First-principles data

Hf$_2$SrBaO$_6$ [Cmmm] was studied in SevenNet-l3i5 (machine-learned potential), where its bulk modulus equals 153 GPa.

Within MACE-MPA-0 (machine-learned potential), Se3S [Im-3m] is found to have a bulk modulus of 70 GPa.

Within PBE, CsKTe3 [Cmc21] is found to have a bulk modulus of 11 GPa.

Within PET-OMat-S (machine-learned potential), Ni$_3$Ge$_2$ [P$\bar{6}$m2] is found to have a bulk modulus of 158 GPa.

Within MACE-MPA-0 (machine-learned potential), Li4SrN2 [I41/amd] is found to have a bulk modulus of 50 GPa.

Within PET-OMat-S+D3(BJ) (machine-learned potential), PTeAsSe$_2$ [Cm] is found to have a bulk modulus of 35 GPa.

TiSiC$_2$ [P3m1] was studied in MACE-MPA-0+D3(BJ) (machine-learned potential), where its bulk modulus equals 193 GPa.

NiPtFeMo [P4mm] was studied in PBE, where its bulk modulus equals 216 GPa.

Ni$_4$Ti$_4$Si$_3$Ge [P$\bar{4}$3m] was studied in MACE-MPA-0+D3(BJ) (machine-learned potential), where its bulk modulus equals 157 GPa.

Ga$_3$AlLi$_4$C$_4$ [P$\bar{4}$3m] was studied in PBEsol, where its bulk modulus equals 130 GPa.

K4AgAuSb2 [C2/m] was studied in PBE, where its bulk modulus equals 17 GPa.

Within SevenNet-l3i5 (machine-learned potential), NbMoN2 [Imm2] is found to have a bulk modulus of 286 GPa.

Within PET-OMAD-S (machine-learned potential), Al$_4$GaP$_5$ [R3m] is found to have a bulk modulus of 82 GPa.

In6P4SbAs [C222] was studied in r2SCAN, where its bulk modulus equals 61 GPa.

Al$_2$In$_2$P$_3$As [Cmm2] was studied in PBE, where its bulk modulus equals 67 GPa.

Within MACE-MPA-0 (machine-learned potential), Ni$_8$PtFe$_3$ [Pmmm] is found to have a bulk modulus of 215 GPa.